Al2AsSb [P-4m2] by GW (G0W0 from PBE) => theoretical energy band gap 1.39 eV
TaNbP2 [Imm2], Imm2 order with 17% unlike pairs by mBJ => theoretical energy band gap 0.00 eV
TiPtTe4 [P2/m], at 2 GPa by vdW-DF2 => theoretical energy band gap 0.00 eV
Na4Mn4PAs3 [Pmm2], spins alternating (100) planes by HSEsol => theoretical energy band gap 1.39 eV
NiHfO3 [R-3], spins ferromagnetic by DFT-PBE (remark: doubtful) => theoretical energy band gap 1.34 eV
ScTaSnAs [Pmmn] by DFT-r2SCAN => theoretical energy band gap 0.00 eV
PtAu [R-3m] by DFT-PBEsol => theoretical energy band gap 0.00 eV [measured: Au0.5Pt0.5 (alloy): band gap = 0 eV (metallic, no gap)]
YLuO3 [P-3m1], on the lattice of LaLuO3 by DFT-PBEsol => theoretical energy band gap 3.79 eV